Computed values

ThO<sub>2</sub>(111) covered by NaCl(100), coincidence cell 2; r2SCAN+rVV10; work of separation: 0.355 J/m²; shortest distance across: 2.49 Å; interface dipole: -0.0948 eV
W(110) on N-terminated MoN(11−20); r2SCAN+rVV10; work of separation: 3.75 J/m²; work of adhesion (at most twice the metal's surface energy): 3.75 J/m²; contact angle: 92.3 degrees; spacing: 1.21 Å